Calculated properties

Calculations on vanadium pentoxide (Pmmn, orthorhombic) with G0W0 from r2SCAN, with spin-orbit coupling where it matters, averaged at 300 K, over all directions yield a G0W0 avg. electron mass m* of 4.46 m0.
With r2SCAN with the gap of HSE06, with independent particles, we obtain for rutile titanium dioxide an Im(ñ) of the film at 633 nm of 0.00 and a refractive index n of the film at 633 nm of 2.55.
With r2SCAN+rVV10, we obtain for AlFeNaH6 (P42/mmc, tetragonal) a net spin moment of 0.00 μB/atom.
With r2SCAN+rVV10, we obtain for lead palladium oxide (Imma, orthorhombic) a shear modulus of 20 GPa and a Young's modulus E of 56 GPa.
Calculations on SiSF8 (R3m, rhombohedral) with HSE06 yield a computed electronic band gap of 7.13 eV.
Calculations on PbP2N4 (Ama2, orthorhombic) with HSE06 yield a computed electronic band gap of 3.45 eV.
With r2SCAN, we obtain for the Ti2CaO5(100) surface (Pmmn, orthorhombic) a surface formation energy of 0.85 J m-2.
Calculations on MgIn2Cl6 (R3) with r2SCAN+rVV10 yield a crystallographic density Dx of 3.28 g cm⁻³, an E_hull (compound itself excluded from the hull) of 93 meV atom⁻¹ and a cohesive energy per atom of 3.19 eV per atom.